ZnN2 (I4/mmm) was studied in DFT-PBEsol, where its softest optical mode frequency at q = 0 (negative if unstable) equals -87.26 cm-1.

Within DFT (r2SCAN), CsCl-type ruthenium monosilicide (Pm-3m, #221) is found to have a volume per atom of 12.4 Å³/atom.

Within DFT (LDA), ordered Zr0.5Ti0.5CoP (P-4m2, #115) is found to have a directionally averaged hole effective mass (harmonic mean) of 1.091 m_0, a polycrystalline shear modulus in the Voigt-Reuss-Hill approximation of 104.4 GPa, an E_Hill of 267.3 GPa, a second-order elastic constant C11 of 345.1 GPa and a second-order elastic constant C12 of 132.9 GPa.

A sheet of Bi2Br3I3 (+4.8% uniaxial strain in its plane, at right angles to a shortest lattice vector, other dimensions held) was studied in HSE06@PBE (remark: doubtful), where its electron affinity (EA) equals 4.02 eV.

Within DFT (r2SCAN), ordered Tl2CTe0.5Se0.25S0.25 (R3m, #160) (+1% isotropic strain within the (11-20) plane) is found to have a volume per atom of 26.0 Å³/atom.

Within hybrid DFT (HSE06), NaCoZr2F11 (C2/m) is found to have a largest on-site spin moment of 2.806 μ_B.

CoPdSi2 (P21, #4) (-3% isotropic strain within the (001) plane) was studied in PBE+rVV10L, where its calculated energy gap equals 0.00 eV.

Within PET-OMAD-S (machine-learned potential), β-carborundum is found to have an energy per atom referenced to the R3m structure of -1.64 meV per atom.

Pt2GeSi (Pmn21) (+0.5% biaxial strain in the (010) plane) was studied in DFT-PBEsol, where its electronic density of states near the Fermi level (within about 0.2 eV) equals 0.249 states/eV per atom.

Within DFT-PBE, AuAlTi2O6 (Pmm2, #25) (at a pressure of 15 GPa) is found to have a directionally averaged hole effective mass (harmonic mean) of 1.604 m_0.

Within DFT-PBEsol, an atomically thin sheet of WSSe is found to have an electron affinity (EA) of 3.67 eV.

Al5InN6 (P4/mmm, #123) was studied in DFT (LDA), where its directionally averaged hole effective mass (harmonic mean) equals 0.439 m_0.